DFT results

Substitutional lutetium on the yttrium site (LuY) in Y3Rh9Sn3Si2 (No. 189) (on 1 of 6 sublattice sites) was studied in r2SCAN, where its density of states within about 0.4 eV of the Fermi level equals 0.270 states/eV per atom.
Within r2SCAN+SOC, W substituting for Hf in HfO2 (P42/nmc) (25% W) is found to have a net spin moment of the cell of 1.971 μB, a largest spin moment on one atom of 1.554 μB and a largest orbital moment on one atom, in size of 0.204 μB.
Within HSE06, a neutral tellurium vacancy (VTe) in Mg2Zn2Se3Te (No. 8) (32-atom simulation cell, with respect to the elemental phases) (remark: doubtful: it includes the strain energy of another functional's geometry) is found to have a formation energy of 3.32 eV.
The (110) face of ordered In0.5Al0.5Bi (No. 122) (4.6 Å thin film) was studied in sX-LDA, where its electron affinity equals 3.78 eV.
Within Stillinger-Weber (force field), HgZnSSe (No. 6) is found to have a lowest optical phonon at the zone centre (negative if imaginary) of 56.73 cm⁻¹.
Within r2SCAN+D3(BJ), a neutral niobium vacancy (VNb) (site 3 of 5) in TaNb5As2P4 (No. 8) (calculated in a cell of 36 atoms) is found to have a density of states within about 0.4 eV of the Fermi level of 0.388 states/eV per atom.
Within PBEsol, P substituting for Ni in NiWO4 (P2/c) (1 in 4) (remark: not the ground state) is found to have a substitution energy of -0.05 eV.
Substitutional lead on the silicon site (PbSi) in orthorhombic PtSi (dopant: Pb, 25%) was studied in HSE06, where its density of states within about 0.4 eV of the Fermi level equals 0.238 states/eV per atom.
Within EAM (force field), Co5Cu2 (No. 71) is found to have a lowest optical phonon at the zone centre (negative if imaginary) of 70.21 cm⁻¹.
Li substituting for Si in zinc-blende SiGe (F-43m) (1 in 27) was studied in r2SCAN, where its lattice constant a equals 5.551 Å, its mean distance from the doped site to its 4 nearest neighbours equals 2.473 Å and its change in volume per atom equals 0.343 %.
ordered Cs2Te2.5Se0.5 (No. 8) was studied in PET-OMAD-S+D3(BJ) (machine-learned potential), where its shear modulus (Hill average) equals 10.24 GPa, its Young's modulus (Hill average) equals 26.43 GPa, its highest zone-centre vibration of the computed cell equals 169.6 cm⁻¹, its energy of mixing from Cs2Te3 and Cs2Se3 in the Cmc21 structure equals 25.43 meV/atom, its Poisson's ratio (Hill average) equals 0.291 and its longitudinal speed of sound in a polycrystal equals 2.530 km/s.
Within HSE06, Ba3Pd2PtMn3Ga3 (No. 8) is found to have a net magnetic moment of 1.01 μB per atom.